Task: estimate the DFT (PBEsol) result for SnTiZn2O6 (R3) (remark: without LO-TO splitting).
Answer: highest optical phonon frequency at Γ 655 cm^-1

Task: estimate the r2SCAN meta-GGA result for GaAl2BAs4 (Pmm2) (remark: without LO-TO splitting).
Answer: highest optical phonon frequency at Γ 583 cm^-1

Task: estimate the MACE-MPA-0 (machine-learned potential) result for CuNiScMg (F-43m) (remark: without LO-TO splitting).
Answer: highest optical phonon frequency at Γ 249 cm^-1

Task: estimate the DFT (PBEsol) result for LaPdCu2 (R3m) (remark: without LO-TO splitting).
Answer: highest optical phonon frequency at Γ 227 cm^-1

Task: estimate the r2SCAN meta-GGA result for CoAgTe4 (P2/m) (remark: without LO-TO splitting).
Answer: highest optical phonon frequency at Γ 237 cm^-1

Task: estimate the r2SCAN meta-GGA result for RbCs2I3 (P-3m1) (remark: without LO-TO splitting).
Answer: highest optical phonon frequency at Γ 84 cm^-1

Task: estimate the HSE06 hybrid DFT result for Ag2ScYGe2 (P3m1) (remark: without LO-TO splitting).
Answer: highest optical phonon frequency at Γ 235 cm^-1

Task: estimate the DFT (PBEsol) result for CoBaF6 (R-3m) (remark: doubtful; without LO-TO splitting).
Answer: highest optical phonon frequency at Γ 606 cm^-1

Q: What does PET-OMAD-S (machine-learned potential) give for ordered Mg0.25Hg0.75Te (P-43m) (remark: without LO-TO splitting)?
A: The highest optical phonon frequency at Γ is 234 cm^-1.

Task: estimate the DFT (PBEsol) result for Na2ThP2 (P-3m1) (+4.5% uniaxial strain along [0001]) (remark: without LO-TO splitting).
Answer: highest optical phonon frequency at Γ 259 cm^-1

Q: What does DFT-LDA give for GeSnSSe (Cm) (remark: without LO-TO splitting)?
A: The highest optical phonon frequency at Γ is 281 cm^-1.

Q: What does DFT (PBEsol) give for YZn2Al (R-3m) (remark: without LO-TO splitting)?
A: The highest optical phonon frequency at Γ is 315 cm^-1.

Task: estimate the MACE-MPA-0 (machine-learned potential) result for Sn3AlLu2O6 (C2/m) (cell parameters taken from Lu2ScSn3O6) (remark: without LO-TO splitting).
Answer: highest optical phonon frequency at Γ 460 cm^-1

Q: What does DFT (PBEsol) give for W2CrCN2 (C2) (under 5 GPa) (remark: without LO-TO splitting)?
A: The highest optical phonon frequency at Γ is 743 cm^-1.

Task: estimate the DFT (PBEsol) result for AlIr2ZrY (I-4m2) (ε_[001] = -2.4%, uniaxial) (remark: without LO-TO splitting).
Answer: highest optical phonon frequency at Γ 333 cm^-1

Task: estimate the PET-OMAD-S (machine-learned potential) result for VPdNi2Ge2 (P4mm) (remark: without LO-TO splitting).
Answer: highest optical phonon frequency at Γ 296 cm^-1

Q: What does PET-OMAD-S (machine-learned potential) give for Cd2MgSTe2 (Cm) (remark: without LO-TO splitting)?
A: The highest optical phonon frequency at Γ is 333 cm^-1.

Task: estimate the r2SCAN meta-GGA result for TaAlMg2O6 (Fm-3m) (remark: without LO-TO splitting).
Answer: highest optical phonon frequency at Γ 979 cm^-1

Q: What does DFT (PBEsol) give for SnSc2CaO6 (R3) (cell parameters taken from CaY2SnO6) (remark: without LO-TO splitting)?
A: The highest optical phonon frequency at Γ is 560 cm^-1.

Q: What does DFT (PBEsol) give for PdMg2 (I4/mmm) (cell parameters taken from Ti2Pd) (remark: without LO-TO splitting)?
A: The highest optical phonon frequency at Γ is 356 cm^-1.

Task: estimate the DFT (PBEsol) result for Bi2LaO4Br (P4/mmm) (remark: without LO-TO splitting).
Answer: highest optical phonon frequency at Γ 501 cm^-1

Task: estimate the MACE-MPA-0+D3(BJ) (machine-learned potential) result for chalcopyrite CdSnAs2 (I-42d) (+0.8% biaxial strain in the (110) plane) (remark: without LO-TO splitting).
Answer: highest optical phonon frequency at Γ 217 cm^-1

Q: What does DFT-LDA give for α-lithium nitridoborate (remark: without LO-TO splitting)?
A: The highest optical phonon frequency at Γ is 1733 cm^-1.

Q: What does HSE12s give for SnSrN (P4/nmm) (remark: without LO-TO splitting)?
A: The highest optical phonon frequency at Γ is 669 cm^-1.

Q: What does r2SCAN meta-GGA give for Mg2Zn5STe6 (R3m) (remark: without LO-TO splitting)?
A: The highest optical phonon frequency at Γ is 314 cm^-1.

Q: What does PET-OMat-S (machine-learned potential) give for PbSn2Si (P3m1) (cell parameters taken from Sn2GeSi) (remark: without LO-TO splitting)?
A: The highest optical phonon frequency at Γ is 461 cm^-1.

Task: estimate the DFT (PBEsol) result for Cd3Te2Cl2 (I2_13) (cell parameters taken from Hg3Te2Cl2) (remark: without LO-TO splitting).
Answer: highest optical phonon frequency at Γ 193 cm^-1

Q: What does DFT (PBEsol) give for ordered Hf0.5Ti1.5Ge (I4mm) (remark: without LO-TO splitting)?
A: The highest optical phonon frequency at Γ is 325 cm^-1.

Q: What does DFT (PBEsol) give for CoRuVSi3 (R3m) (remark: without LO-TO splitting)?
A: The highest optical phonon frequency at Γ is 367 cm^-1.

Task: estimate the PET-OMAD-S (machine-learned potential) result for CdLi2GeS2Se2 (C2) (remark: without LO-TO splitting).
Answer: highest optical phonon frequency at Γ 394 cm^-1

Task: estimate the HSE06 hybrid DFT result for AuCd-type PtNb ([001] axis strained by +1.6%, remaining dimensions unchanged) (remark: without LO-TO splitting).
Answer: highest optical phonon frequency at Γ 206 cm^-1

Task: estimate the r2SCAN meta-GGA result for MnTa2 (P2_1/m) (remark: without LO-TO splitting).
Answer: highest optical phonon frequency at Γ 251 cm^-1